DFT results

DFT (r2SCAN) predicts that Cs2NiFe(CN)6 (Fm-3m, no. 225) has a square root of the per-axis mean-square displacement (MSD) of Cs at 0 K of 0.055 Å, a square root of the per-axis mean-square displacement (MSD) of Ni at 0 K of 0.043 Å, a square root of the per-axis mean-square displacement (MSD) of Fe at 0 K of 0.039 Å, a square root of the per-axis mean-square displacement (MSD) of C at 0 K of 0.062 Å and a square root of the per-axis mean-square displacement (MSD) of N at 0 K of 0.073 Å.

DFT (r2SCAN) gives ZnAl2SiO6 (C2/c, no. 15) a square root of the per-axis mean-square displacement (MSD) of Zn at 0 K of 0.046 Å, a square root of the per-axis mean-square displacement (MSD) of Al at 0 K of 0.044 Å, a square root of the per-axis mean-square displacement (MSD) of Si at 0 K of 0.041 Å and a square root of the per-axis mean-square displacement (MSD) of O at 0 K of 0.060 Å.

DFT (r2SCAN) predicts that LiBeP (P4/nmm) has a square root of the per-axis mean-square displacement (MSD) of Li at 0 K of 0.097 Å, a square root of the per-axis mean-square displacement (MSD) of Be at 0 K of 0.069 Å and a square root of the per-axis mean-square displacement (MSD) of P at 0 K of 0.049 Å.

DFT (r2SCAN) gives BaUO4 (Pbcm) a square root of the per-axis mean-square displacement (MSD) of Ba at 0 K of 0.038 Å, a square root of the per-axis mean-square displacement (MSD) of U at 0 K of 0.026 Å and a square root of the per-axis mean-square displacement (MSD) of O at 0 K of 0.063 Å.

DFT (r2SCAN) gives RbK(NO3)2 (C2/c) a square root of the per-axis mean-square displacement (MSD) of Rb at 0 K of 0.057 Å, a square root of the per-axis mean-square displacement (MSD) of K at 0 K of 0.065 Å, a square root of the per-axis mean-square displacement (MSD) of N at 0 K of 0.066 Å and a square root of the per-axis mean-square displacement (MSD) of O at 0 K of 0.086 Å.

DFT (r2SCAN) predicts that Ba(AsF6)F (P-1) has a square root of the per-axis mean-square displacement (MSD) of Ba at 0 K of 0.041 Å, a square root of the per-axis mean-square displacement (MSD) of As at 0 K of 0.041 Å and a square root of the per-axis mean-square displacement (MSD) of F at 0 K of 0.069 Å.

DFT (r2SCAN) gives CuRhAsO6 (P-31c, no. 163) a square root of the per-axis mean-square displacement (MSD) of Cu at 0 K of 0.041 Å, a square root of the per-axis mean-square displacement (MSD) of Rh at 0 K of 0.030 Å, a square root of the per-axis mean-square displacement (MSD) of As at 0 K of 0.034 Å and a square root of the per-axis mean-square displacement (MSD) of O at 0 K of 0.053 Å.

r²SCAN+rVV10 predicts that Tl4CdI6 (P4/mnc, no. 128) has a square root of the per-axis mean-square displacement (MSD) of Tl at 0 K of 0.050 Å, a square root of the per-axis mean-square displacement (MSD) of Cd at 0 K of 0.052 Å and a square root of the per-axis mean-square displacement (MSD) of I at 0 K of 0.048 Å.

DFT (r2SCAN) gives VFeRuAl (F-43m, no. 216) a square root of the per-axis mean-square displacement (MSD) of V at 0 K of 0.038 Å, a square root of the per-axis mean-square displacement (MSD) of Fe at 0 K of 0.037 Å, a square root of the per-axis mean-square displacement (MSD) of Ru at 0 K of 0.030 Å and a square root of the per-axis mean-square displacement (MSD) of Al at 0 K of 0.044 Å.

DFT (r2SCAN) predicts that ScPtP (Pnma, no. 62) has a square root of the per-axis mean-square displacement (MSD) of Sc at 0 K of 0.043 Å, a square root of the per-axis mean-square displacement (MSD) of Pt at 0 K of 0.034 Å and a square root of the per-axis mean-square displacement (MSD) of P at 0 K of 0.046 Å.

DFT (r2SCAN) predicts that SrMgB2O5 (P2_1/c, no. 14) has a square root of the per-axis mean-square displacement (MSD) of Sr at 0 K of 0.041 Å, a square root of the per-axis mean-square displacement (MSD) of Mg at 0 K of 0.050 Å, a square root of the per-axis mean-square displacement (MSD) of B at 0 K of 0.053 Å and a square root of the per-axis mean-square displacement (MSD) of O at 0 K of 0.059 Å.

r²SCAN+rVV10 predicts that Rb2PrCl5 (Pnma, no. 62) has a square root of the per-axis mean-square displacement (MSD) of Rb at 0 K of 0.054 Å, a square root of the per-axis mean-square displacement (MSD) of Pr at 0 K of 0.040 Å and a square root of the per-axis mean-square displacement (MSD) of Cl at 0 K of 0.063 Å.

r²SCAN+rVV10 predicts that Sr6TeSe2S3 (C2/m) has a square root of the per-axis mean-square displacement (MSD) of Sr at 0 K of 0.043 Å, a square root of the per-axis mean-square displacement (MSD) of Te at 0 K of 0.038 Å, a square root of the per-axis mean-square displacement (MSD) of Se at 0 K of 0.044 Å and a square root of the per-axis mean-square displacement (MSD) of S at 0 K of 0.055 Å.

r²SCAN+rVV10 gives C2H5N3OS (P21/c) a square root of the per-axis mean-square displacement (MSD) of C at 0 K of 0.067 Å, a square root of the per-axis mean-square displacement (MSD) of H at 0 K of 0.142 Å, a square root of the per-axis mean-square displacement (MSD) of O at 0 K of 0.082 Å, a square root of the per-axis mean-square displacement (MSD) of N at 0 K of 0.073 Å and a square root of the per-axis mean-square displacement (MSD) of S at 0 K of 0.068 Å.

DFT (r2SCAN) gives Ta3W (P4/mmm, no. 123) a square root of the per-axis mean-square displacement (MSD) of Ta at 0 K of 0.029 Å and a square root of the per-axis mean-square displacement (MSD) of W at 0 K of 0.028 Å.

DFT (r2SCAN) gives Sr3SF3 (R-3, no. 148) a square root of the per-axis mean-square displacement (MSD) of Sr at 0 K of 0.042 Å, a square root of the per-axis mean-square displacement (MSD) of S at 0 K of 0.053 Å and a square root of the per-axis mean-square displacement (MSD) of F at 0 K of 0.066 Å.

DFT (r2SCAN) predicts that BaC4O4 (I4/mcm, no. 140) has a square root of the per-axis mean-square displacement (MSD) of Ba at 0 K of 0.039 Å, a square root of the per-axis mean-square displacement (MSD) of C at 0 K of 0.057 Å and a square root of the per-axis mean-square displacement (MSD) of O at 0 K of 0.068 Å.

DFT (r2SCAN) predicts that ErCd (Pm-3m) has a square root of the per-axis mean-square displacement (MSD) of Er at 0 K of 0.038 Å and a square root of the per-axis mean-square displacement (MSD) of Cd at 0 K of 0.045 Å.

r²SCAN+rVV10 predicts that Ba3Te2Se (P-3m1) has a square root of the per-axis mean-square displacement (MSD) of Ba at 0 K of 0.041 Å, a square root of the per-axis mean-square displacement (MSD) of Te at 0 K of 0.042 Å and a square root of the per-axis mean-square displacement (MSD) of Se at 0 K of 0.048 Å.

DFT (r2SCAN) predicts that ZnBe2S3 (Fdd2) has a square root of the per-axis mean-square displacement (MSD) of Zn at 0 K of 0.045 Å, a square root of the per-axis mean-square displacement (MSD) of Be at 0 K of 0.067 Å and a square root of the per-axis mean-square displacement (MSD) of S at 0 K of 0.047 Å.

r²SCAN+rVV10 gives ZrS2 (R-3m, no. 166) a square root of the per-axis mean-square displacement (MSD) of Zr at 0 K of 0.041 Å and a square root of the per-axis mean-square displacement (MSD) of S at 0 K of 0.049 Å.

DFT (r2SCAN) gives Cs2PtH4 (P4_2/mnm, no. 136) a square root of the per-axis mean-square displacement (MSD) of Cs at 0 K of 0.053 Å, a square root of the per-axis mean-square displacement (MSD) of Pt at 0 K of 0.044 Å and a square root of the per-axis mean-square displacement (MSD) of H at 0 K of 0.154 Å.

r²SCAN+rVV10 predicts that NbOBr2 (C2, no. 5) has a square root of the per-axis mean-square displacement (MSD) of Nb at 0 K of 0.036 Å, a square root of the per-axis mean-square displacement (MSD) of O at 0 K of 0.064 Å and a square root of the per-axis mean-square displacement (MSD) of Br at 0 K of 0.046 Å.

DFT (r2SCAN) predicts that BiPO4 (P2_1/m, no. 11) has a square root of the per-axis mean-square displacement (MSD) of Bi at 0 K of 0.032 Å, a square root of the per-axis mean-square displacement (MSD) of P at 0 K of 0.040 Å and a square root of the per-axis mean-square displacement (MSD) of O at 0 K of 0.062 Å.

r²SCAN+U predicts that Cu2FeAlO4 (P-3m1) has a square root of the per-axis mean-square displacement (MSD) of Cu at 0 K of 0.047 Å, a square root of the per-axis mean-square displacement (MSD) of Fe at 0 K of 0.039 Å, a square root of the per-axis mean-square displacement (MSD) of Al at 0 K of 0.043 Å and a square root of the per-axis mean-square displacement (MSD) of O at 0 K of 0.050 Å.

DFT (r2SCAN) predicts that alpha-CdSO4 (Pmn2_1, no. 31) has a square root of the per-axis mean-square displacement (MSD) of Cd at 0 K of 0.043 Å, a square root of the per-axis mean-square displacement (MSD) of S at 0 K of 0.043 Å and a square root of the per-axis mean-square displacement (MSD) of O at 0 K of 0.064 Å.

r²SCAN+rVV10 predicts that Bi2OF4 (C2/c) has a square root of the per-axis mean-square displacement (MSD) of Bi at 0 K of 0.032 Å, a square root of the per-axis mean-square displacement (MSD) of O at 0 K of 0.054 Å and a square root of the per-axis mean-square displacement (MSD) of F at 0 K of 0.067 Å.

r²SCAN+U+rVV10 predicts that Rb3Mo2Cl9 (P6_3/mmc, no. 194) has a square root of the per-axis mean-square displacement (MSD) of Rb at 0 K of 0.060 Å, a square root of the per-axis mean-square displacement (MSD) of Mo at 0 K of 0.042 Å and a square root of the per-axis mean-square displacement (MSD) of Cl at 0 K of 0.064 Å.

DFT (r2SCAN) gives Fe7Pt (Im-3m, no. 229) a square root of the per-axis mean-square displacement (MSD) of Fe at 0 K of 0.039 Å and a square root of the per-axis mean-square displacement (MSD) of Pt at 0 K of 0.027 Å.

r²SCAN+rVV10 gives RbK2Br3 (P-3m1, no. 164) a square root of the per-axis mean-square displacement (MSD) of Rb at 0 K of 0.056 Å, a square root of the per-axis mean-square displacement (MSD) of K at 0 K of 0.067 Å and a square root of the per-axis mean-square displacement (MSD) of Br at 0 K of 0.057 Å.

DFT (r2SCAN) predicts that anti-post-perovskite V3PN has a square root of the per-axis mean-square displacement (MSD) of V at 0 K of 0.040 Å, a square root of the per-axis mean-square displacement (MSD) of P at 0 K of 0.043 Å and a square root of the per-axis mean-square displacement (MSD) of N at 0 K of 0.050 Å.

r²SCAN+U gives La2AlVO6 (P2_1/c, no. 14) a square root of the per-axis mean-square displacement (MSD) of La at 0 K of 0.033 Å, a square root of the per-axis mean-square displacement (MSD) of Al at 0 K of 0.042 Å, a square root of the per-axis mean-square displacement (MSD) of V at 0 K of 0.035 Å and a square root of the per-axis mean-square displacement (MSD) of O at 0 K of 0.057 Å.